First-principles data

Q: What does PBE0-D3(BJ) give for the gas-phase reaction B(NiPr2)3 → BH(NiPr2)2 + iPrN=CMe2 (remark: not checked against measurements)?
A: The activation enthalpy at 298 K (one step) is 249.7 kJ/mol and the activation entropy at 298 K and 1 bar (one step) is 7 J/(mol K).

Q: What does r2SCAN-D4//PBE0-D3(BJ) give for the gas-phase reaction Al(CH3CH(CH2)CH3)2(dmap) → AlH(CH3CH(CH2)CH3)(dmap) + CH3C(CH2)CH3 (dmap: 1-dimethylamino-2-propoxide) (remark: the same calculation in ωB97M-V missed its lab check on main-group barriers)?
A: The activation enthalpy at 298 K (one step) is 154.6 kJ/mol.

Q: What does PBE0-D3(BJ) give for the gas-phase reaction La(iPr-fmd)3 + NH3 → La(NH2)(iPr-fmd)2 + HiPr-fmd (iPr-fmd: N,N'-diisopropylformamidinato) (remark: not checked against measurements; the saddle lies below the separated products; the barrier from the reactants' complex may be much higher)?
A: The activation enthalpy at 298 K (one step, from separated reactants) is -5.1 kJ/mol and the activation entropy at 298 K and 1 bar (one step, from separated reactants) is -159 J/(mol K).

Task: estimate the r2SCAN-D4//ωB97X-D3(BJ) (ωB97X-V for some structures) result for the gas-phase reaction MoOF4 + Si(OH)(OSiH3)3 → Mo(OSi(OSiH3)3)(OH)F4 (second reactant: a molecular model of a lone silanol; surface modeled: silica) (remark: not checked against measurements).
Answer: activation enthalpy at 298 K (from separated reactants, singlet path) 57.2 kJ/mol

Task: estimate the PBE0-D3(BJ)//ωB97X-D3(BJ) result for the gas-phase reaction Ru(C2H5)Cp(CO) + HOSiH2OSiH2OH → RuH(OSiH2OSiH2OH)(C2H5)Cp(CO) (second reactant: a molecular model of a pair of neighbouring silanols; surface modeled: silica) (remark: not checked against measurements; a proton relay through the neighboring OH wasn't searched, and can be far lower).
Answer: activation enthalpy at 298 K (from separated reactants, singlet path) 67.4 kJ/mol

Q: What does CCSD(T)//PBE0-D3(BJ) give for the gas-phase reaction Zr(vinyl)(NMe2)3 → ZrH(NMe2)3 + C2H2 (remark: not checked against measurements)?
A: The activation enthalpy at 298 K (one step) is 185.5 kJ/mol.

Task: estimate the PW6B95-D3(BJ)//ωB97X-D3(BJ) result for the gas-phase reaction Mo(MeCp)(CO)2(NO) + Si(OH)(NH2)3 → Mo(OSi(NH2)3)(CO)2(NO) + MeCpH (second reactant: a molecular model of a silanol on nitride; surface modeled: silicon nitride; MeCpH: 1-methylcyclopentadiene) (remark: not checked against measurements; the saddle lies below the separated products; another of the model's groups binds in the highest saddle, which may lie too low; part of the path wasn't followed, so the barrier may be higher).
Answer: activation enthalpy at 298 K (from separated reactants, singlet path) 64.0 kJ/mol

Task: estimate the ωB97M-V//PBE0-D3(BJ) result for the gas-phase reaction PH2(tBu) → PH3 + Me2C=CH2 (remark: not checked against measurements).
Answer: activation enthalpy at 298 K (one step) 289.4 kJ/mol, Gibbs energy of activation at 298 K and 1 bar (one step) 285 kJ/mol, Gibbs energy of activation at 500 K and 1 bar (one step) 282 kJ/mol and Gibbs energy of activation at 700 K and 1 bar (one step) 280 kJ/mol